Task: estimate the GFN1-xTB (tight binding) result for TiMo3S4Se4 (space group Pmm2) (biaxial ε_∥ = +2%, (010) plane) (remark: doubtful: it relaxed to a cell whose proportions differ from the given one's by over 8%).
Answer: average volume per atom 19.4 Å³ per atom

Q: What does DFT-LDA give for NaCrO2 (sodium chromite) (space group C2/m) (biaxial ε_∥ = +3%, (001) plane)?
A: The net spin moment is 0.00 μB per atom.

Task: estimate the PET-OMat-S+D3(BJ) (machine-learned potential) result for LuCrO3 (space group Pnma) (at 9 GPa) (remark: not the ground state).
Answer: lowest optical-branch frequency at the BZ center (negative for an imaginary mode) 82.14 cm-1

Task: estimate the DFT (PBE) result for InAlO3 (space group R32) (biaxial ε_∥ = -0.75%, (11-20) plane).
Answer: E_strained − E_unstrained 1.327 meV atom⁻¹ and average in-plane stress (σ_xx + σ_yy)/2 (tensile > 0) -2.397 GPa

Q: What does r2SCAN meta-GGA give for rocksalt zirconium carbide?
A: The density of electronic states g(E) within roughly 0.2 eV on either side of the Fermi level is 0.134 states/eV per atom.

Task: estimate the DFT (PBEsol) result for BeHgZn2Te4 (space group C2).
Answer: average volume per atom 27.9 Å³ per atom

Q: What does PET-OMat-S+D3(BJ) (machine-learned potential) give for GeSiC2 (space group P63mc)?
A: The lowest optical-branch frequency at the BZ center (negative for an imaginary mode) is 121.5 cm-1.

Task: estimate the DFT (PBEsol) result for NaInS2 (space group R-3m) (+2% biaxial strain in the (0001) plane).
Answer: strain perpendicular to the (0001) plane -1.397 %

Q: What does DFT (PBE) give for V3Cr3B8 (space group Pmm2)?
A: The average volume per atom is 8.2 Å³ per atom.

Q: What does r2SCAN meta-GGA give for CoPt2NiSi4 (space group Pm)?
A: The density of electronic states g(E) within roughly 0.2 eV on either side of the Fermi level is 0.248 states/eV per atom.

Task: estimate the DFT (PBEsol) result for MgZnO2 (space group P3m1).
Answer: a 3.230 Å, lattice parameter c 15.78 Å, ρ 4.252 g cm⁻³ and average nearest-neighbor distance 1.973 Å

Q: What does r2SCAN meta-GGA give for Al3P2Sb (space group P3m1)?
A: The calculated energy band gap is 0.53 eV.

Q: What does DFT (PBEsol) give for Y2ScGaAlN5 (space group Cm) (+1.5% uniaxial strain along [100], other dimensions held)?
A: The E_strained − E_unstrained is 2.473 meV atom⁻¹ and the axial stress under uniaxial loading (tensile positive) is 4.791 GPa.

Q: What does DFT (PBE) give for hexagonal YAlO3 (space group P63/mmc) (remark: doubtful: it includes the strain energy of another functional's geometry)?
A: The heat of formation is -3.25 eV/atom.
In the lab, YAlO3 (perovskite, Pnma) shows a formation enthalpy of -1813.4 kJ/mol (298 K).

Q: What does LDA (VWN) give for wurtzite magnesium telluride (space group P6_3mc) (uniaxial [1-100] strain of +3%)?
A: The direction-averaged hole mass m_h (harmonic mean) is 0.423 m₀.

Q: What does DFT (PBEsol) give for SnGe (space group F-43m)?
A: The bulk modulus is 52 GPa.

Task: estimate the DFT (PBE) result for Au3CdSn (space group P3m1).
Answer: density of electronic states g(E) within roughly 0.2 eV on either side of the Fermi level 0.288 states/eV per atom

Task: estimate the DFT (PBE) result for BaPbZr2O6 (space group Pmm2) (biaxial ε_∥ = +2%, (001) plane).
Answer: average volume per atom 15.5 Å³ per atom

Q: What does MS2 give for Sn4AsF4Cl (space group Cm)?
A: The m_e* is 0.63 m₀.

Q: What does DFT (PBE) give for Li2PtGa (space group F-43m)?
A: The density of electronic states g(E) within roughly 0.2 eV on either side of the Fermi level is 0.348 states/eV per atom, the ⟨v_F⟩ is 8.515 10⁵ m/s, the Drude plasma energy ħω_p averaged over directions is 7.200 eV and the directionally averaged resistivity–mean free path product is 8.864 10⁻¹⁶ Ω m².

Task: estimate the DFT (PBEsol) result for orthorhombic tridymite (silica) (space group C222_1) (uniaxial [010] strain of +3%) (remark: doubtful).
Answer: direction-averaged hole mass m_h (harmonic mean) 4.508 m₀

Task: estimate the GFN1-xTB (tight binding) result for Ga5P3As2 (space group R3m).
Answer: lowest optical-branch frequency at the BZ center (negative for an imaginary mode) 42.20 cm-1

Q: What does DFT (PBEsol) give for LiFeAsO4 (lithium iron arsenate) (space group Pnma) (keeping the LiFePO4 lattice)?
A: The average nearest-neighbor distance is 1.803 Å and the average As-site bond length (4 nearest neighbors) is 1.732 Å.

Task: estimate the DFT (PBE) result for In2CuSn (space group Fm-3m) (keeping the Ag2CuSn lattice) (remark: doubtful).
Answer: density of electronic states g(E) within roughly 0.2 eV on either side of the Fermi level 0.449 states/eV per atom and ⟨v_F⟩ 9.560 10⁵ m/s